{"formula": "V3PtS7Te", "sg": "R3m", "xc": "SevenNet-0 (machine-learned potential)", "elastic stiffness c44 [GPa]": 19.11, "highest Γ-point phonon frequency of the simulation cell [cm^-1]": 385.4, "Poisson's ratio (Hill)": 0.328, "aggregate compressional wave velocity V_P [km/s]": 3.552, "aggregate shear-wave velocity V_S [km/s]": 1.798, "Debye characteristic temperature from elastic data [K]": 223.1}
{"formula": "SrCuGa2Al", "sg": "I-4m2", "xc": "MACE-MPA-0 (machine-learned potential)", "elastic stiffness c44 [GPa]": 35.23, "Poisson's ratio (Hill)": 0.265, "aggregate compressional wave velocity V_P [km/s]": 4.308, "aggregate shear-wave velocity V_S [km/s]": 2.436, "Debye characteristic temperature from elastic data [K]": 295.8}